With r²SCAN + T-matrix and Boltzmann transport, we obtain for substitutional lead on the silicon site (Pb_{Si}) in 4H-SiC [P63mc] (4H, Si h-site, charge state 0, defect density 1e20 cm-3, isotropic average) (remark: this method missed its lab check) a lattice thermal conductivity at 300 K (free paths limited by boundaries to 20 nm) of 26.1 W/(m K), a lattice thermal conductivity at 300 K (free paths limited by boundaries to 100 nm) of 56.5 W/(m K) and a lattice thermal conductivity at 300 K (free paths limited by boundaries to 1000 nm) of 86.7 W/(m K).
With HSE06 (partly with r²SCAN force constants) + T-matrix and Boltzmann transport, we obtain for Nb on Ga's site in zinc-blende GaAs [F-43m] (neutral, 2 unpaired electrons, 1e20 defects/cm³) (remark: the same calculation in r2SCAN missed its lab check; leaves out scattering by the defect's spin or reorientation; from a small supercell, whose images affect the defect strongly) a lattice thermal conductivity at 300 K (with only the defect's mass change) of 43.7 W/(m K) and a lattice thermal conductivity at 300 K (with only the defect's force-constant change) of 33.6 W/(m K).
Calculations on F on C's site in C [Fd-3m] (charge -1, 2 unpaired electrons, no free-carrier scattering, 1e20 defects/cm³) with PBEsol (partly with r²SCAN force constants) + T-matrix and Boltzmann transport (remark: the same calculation in r2SCAN missed its lab check on dopants that give free carriers; leaves out scattering by the defect's spin or reorientation; from a small supercell, whose images affect the defect strongly) yield a lattice thermal conductivity at 300 K (free paths limited by boundaries to 20 nm) of 63.1 W/(m K), a lattice thermal conductivity at 300 K (free paths limited by boundaries to 100 nm) of 163 W/(m K) and a lattice thermal conductivity at 300 K (free paths limited by boundaries to 1000 nm) of 306 W/(m K).
Calculations on substitutional iodine (I_{Si}) in Si-I (q = +1, no scattering by free electrons or holes) with PBEsol (partly with r²SCAN force constants) + T-matrix and Boltzmann transport (remark: the same calculation in r2SCAN missed its lab check on dopants that give free carriers; rough, as its electronic state depends on the k-points) yield a lattice thermal conductivity at 300 K (1e17 defects/cm³) of 130 W/(m K), a lattice thermal conductivity at 300 K (1e18 defects/cm³) of 122 W/(m K), a lattice thermal conductivity at 300 K (1e19 defects/cm³) of 94.3 W/(m K) and a lattice thermal conductivity at 300 K (1e20 defects/cm³) of 46.5 W/(m K).
With r²SCAN + T-matrix and Boltzmann transport, we obtain for substitutional lithium (Li_{Ge}) in Ge-I (charge state -1, 2 unpaired electrons, free-carrier scattering neglected, defect concentration 1 × 10²⁰ cm⁻³) (remark: this method missed its lab check on dopants that give free carriers; leaves out scattering by the defect's spin or reorientation; rough, as its electronic state depends on the k-points; rough, as an atom is too loosely held to be harmonic) a lattice thermal conductivity at 300 K (with only the defect's mass change) of 51.1 W/(m K) and a lattice thermal conductivity at 300 K (with only the defect's force-constant change) of 22.6 W/(m K).
Calculations on β-Ga2O3 [C2/m] (axes b < c < a) with HSE06 (partly with r²SCAN force constants) + Boltzmann transport (3- and 4-phonon and isotope scattering) (remark: not checked against measurements) yield a lattice thermal conductivity at 300 K (along a) of 12.3 W/(m K), a lattice thermal conductivity at 300 K (along b) of 20.0 W/(m K) and a lattice thermal conductivity at 300 K (perpendicular to a and b) of 16.5 W/(m K). When it is measured, the thermal conductivity is 0.2 W/(cm K) (β).
Calculations on substitutional copper on the magnesium site (Cu_{Mg}) in rock-salt MgO ([defect] = 1×10²⁰ cm⁻³, q = -1, ignoring scattering from mobile carriers) with r²SCAN + T-matrix and Boltzmann transport (remark: this method missed its lab check on dopants that give free carriers; the defect's scattering is probably a little low) yield a lattice thermal conductivity at 300 K (with only the defect's force-constant change) of 44.4 W/(m K).
With HSE06 (partly with r²SCAN force constants) + T-matrix and Boltzmann transport, we obtain for Zr on Ga's site in wurtzite GaN [P63mc] (charge +1, no free-carrier scattering, averaged over directions) (remark: the same calculation in r2SCAN missed its lab check on dopants that give free carriers; the defect's scattering is probably a little low; from a small supercell, whose images affect the defect strongly) a lattice thermal conductivity at 300 K (1e17 defects/cm³) of 238 W/(m K), a lattice thermal conductivity at 300 K (1e18 defects/cm³) of 237 W/(m K), a lattice thermal conductivity at 300 K (1e19 defects/cm³) of 222 W/(m K), a lattice thermal conductivity at 300 K (1e20 defects/cm³) of 154 W/(m K) and a lattice thermal conductivity at 300 K (1e21 defects/cm³) of 60.3 W/(m K).
With r²SCAN + T-matrix and Boltzmann transport, we obtain for substitutional iron on the boron site (Fe_{B}) in cubic BAs [F-43m] ([defect] = 1×10²⁰ cm⁻³, q = +1, ignoring scattering from mobile carriers) (remark: this method missed its lab check on dopants that give free carriers) a lattice thermal conductivity at 300 K (with only the defect's mass change) of 326 W/(m K) and a lattice thermal conductivity at 300 K (with only the defect's force-constant change) of 205 W/(m K).
With PBEsol (partly with r²SCAN force constants) + T-matrix and Boltzmann transport, we obtain for interstitial Fe in bixbyite In2O3 [Ia-3] (charge +3, 5 unpaired electrons, no free-carrier scattering) (remark: the same calculation in r2SCAN missed its lab check on dopants that give free carriers; the defect's scattering is probably a little low; leaves out scattering by the defect's spin or reorientation; rough, as an atom is too loosely held to be harmonic) a lattice thermal conductivity at 300 K (1e17 defects/cm³) of 12.7 W/(m K), a lattice thermal conductivity at 300 K (1e18 defects/cm³) of 12.3 W/(m K), a lattice thermal conductivity at 300 K (1e19 defects/cm³) of 10.4 W/(m K) and a lattice thermal conductivity at 300 K (1e20 defects/cm³) of 5.86 W/(m K).
Calculations on substitutional rhodium on the aluminum site (Rh_{Al}) in sapphire (Al2O3) (neutral defects, 1 × 10²⁰ cm⁻³, directionally averaged) with r²SCAN + T-matrix and Boltzmann transport (remark: this method missed its lab check) yield a lattice thermal conductivity at 300 K (free paths limited by boundaries to 20 nm) of 11.5 W/(m K), a lattice thermal conductivity at 300 K (free paths limited by boundaries to 100 nm) of 18.0 W/(m K) and a lattice thermal conductivity at 300 K (free paths limited by boundaries to 1000 nm) of 26.1 W/(m K).
With HSE06 (partly with r²SCAN force constants) + T-matrix and Boltzmann transport, we obtain for interstitial As in wurtzite AlN [P63mc] (charge -1, no free-carrier scattering, averaged over directions) (remark: the same calculation in r2SCAN missed its lab check on dopants that give free carriers; the defect's scattering is probably a little low; rough, as a distortion around the defect is nearly unstable) a lattice thermal conductivity at 300 K (1e17 defects/cm³) of 335 W/(m K), a lattice thermal conductivity at 300 K (1e18 defects/cm³) of 306 W/(m K), a lattice thermal conductivity at 300 K (1e19 defects/cm³) of 205 W/(m K) and a lattice thermal conductivity at 300 K (1e20 defects/cm³) of 71.9 W/(m K).
Calculations on substitutional fluorine on the nitrogen site (F_{N}) in c-BN (q = +2, no scattering by free electrons or holes) with r²SCAN + T-matrix and Boltzmann transport (remark: this method missed its lab check on dopants that give free carriers; the defect's scattering is probably a little low) yield a lattice thermal conductivity at 300 K (1e17 defects/cm³) of 813 W/(m K), a lattice thermal conductivity at 300 K (1e18 defects/cm³) of 799 W/(m K), a lattice thermal conductivity at 300 K (1e19 defects/cm³) of 714 W/(m K), a lattice thermal conductivity at 300 K (1e20 defects/cm³) of 426 W/(m K) and a lattice thermal conductivity at 300 K (1e21 defects/cm³) of 152 W/(m K).
With HSE06 (partly with r²SCAN force constants) + T-matrix and Boltzmann transport, we obtain for substitutional silicon on the aluminum site (Si_{Al}) in zinc-blende AlAs [F-43m] ([defect] = 1×10²⁰ cm⁻³, q = +1, ignoring scattering from mobile carriers) (remark: the same calculation in r2SCAN missed its lab check on dopants that give free carriers) a lattice thermal conductivity at 300 K (with only the defect's mass change) of 100 W/(m K).
Calculations on substitutional antimony on the gallium site (Sb_{Ga}) in ZnInGaO4 [R3m] (ordered structure, +2 charge state, defect concentration 1×10²⁰ cm⁻³, electron-phonon scattering neglected) with HSE06 (partly with r²SCAN force constants) + T-matrix and Boltzmann transport (remark: the same calculation in r2SCAN missed its lab check on dopants that give free carriers; the defect's scattering is probably a little low; the real, disordered material conducts heat much less well) yield a lattice thermal conductivity at 300 K (perpendicular to c) of 24.5 W/(m K) and a lattice thermal conductivity at 300 K (along c) of 18.4 W/(m K).
With PBEsol (partly with r²SCAN force constants) + T-matrix and Boltzmann transport, we obtain for P on N's site in β-Si3N4 [P63/m] (6h N site, neutral, P relaxed off the site, 1e20 defects/cm³, averaged over directions) (remark: the same calculation in r2SCAN missed its lab check; may not be converged in the phonon mesh; this method makes the pure crystal's conductivity far too high) a lattice thermal conductivity at 300 K (free paths limited by boundaries to 20 nm) of 17.4 W/(m K), a lattice thermal conductivity at 300 K (free paths limited by boundaries to 100 nm) of 33.4 W/(m K) and a lattice thermal conductivity at 300 K (free paths limited by boundaries to 1000 nm) of 57.4 W/(m K).